Computed values

interstitial B in the coincidence interface between Ta-terminated WC-type TaN(0001) and Si-terminated CoSi2(111), one solute atom per 0.86 nm², matched at 7:12 surface cells, rotated by 10.9°, TaN strained by -2.2% and -2.2% | r2SCAN (remark: not checked against measurements; an idealized interface, with no sites tried inside the TaN; it's nearly two separate defects in one place; on the faces it's nearly two separate defects; the conductor would break within itself first) | free-surface segregation energy from its most stable form, which pushes one Co off its site into an interstice, in bulk CoSi2 (negative if bound) (solute on the TaN fracture surface): -0.63 eV
interstitial carbon at the Σ = 5 (310)[001] symmetrical tilt grain boundary in fluorite-type CoSi2, one solute atom per 0.89 nm² | r2SCAN (remark: not checked against measurements; it's nearly two separate defects in one place; may depend strongly on the coverage; the host has moments that may be an artifact; the fracture surfaces are metastable) | free-surface segregation energy from its most stable form, which pushes one Co off its site into an interstice, in bulk CoSi2 (negative if bound) (solute at its most stable site on either fracture surface): -1.97 eV